Calculated properties

| formula | theory | remark | migration barrier of the pair of substitutional Sn and a vacancy on Rh sites (along [1-10]) [eV] | migration barrier of the pair of substitutional Sn and a vacancy on Rh sites (along [33-2]) [eV] |
|---|---|---|---|---|
| Sn diffusion along the Σ11 (113)[1-10] symmetric tilt grain boundary in fcc Rh | r²SCAN | this method missed its lab check | 1.31 | 2.09 |